Calculated properties

[DFT (r2SCAN)] Hf3AuN in Cmcm, (011) surface: work function = 3.73 eV
[DFT (r2SCAN)] orthorhombic Tl₅Ho₃ in Cmcm, #63, (110) slab: surface energy = 0.78 J/m²